DFT results

Calculations on Au2SbTe (P-6m2) with r²SCAN yield a ρλ along the c-axis of 9.610 10⁻¹⁶ Ω m². Calculations on Sr2Zn3 (P-3m1, no. 164) with GGA-PBEsol yield a ρλ along the c-axis of 24.71 10⁻¹⁶ Ω m², a ν (Hill average) of 0.276, a polycrystalline longitudinal sound velocity of 3.382 km/s, an aggregate shear-wave velocity VS of 1.882 km/s and a Debye temperature (elastic) of 203.9 K. Calculations on BaMg2Zn2 (I4/mmm, no. 139) with GGA-PBEsol yield a ρλ along the c-axis of 15.27 10⁻¹⁶ Ω m². Calculations on Pt3Cu (I4/mmm, no. 139) with GGA-PBEsol yield a ρλ along the c-axis of 9.517 10⁻¹⁶ Ω m² and a total energy with respect to the Cmmm structure of 40.28 meV atom⁻¹. With r²SCAN, we obtain for SrNi2Si2 (I4/mmm) a ρλ along the c-axis of 13.63 10⁻¹⁶ Ω m². With r²SCAN, we obtain for W2GaSi3 (P4mm, no. 99) a ρλ along the c-axis of 46.33 10⁻¹⁶ Ω m². With r²SCAN, we obtain for HfInSe (P4/nmm, no. 129) a ρλ along the c-axis of 64.65 10⁻¹⁶ Ω m². With r²SCAN, we obtain for CuY2ScN (P4/mmm, no. 123) a ρλ along the c-axis of 20.14 10⁻¹⁶ Ω m².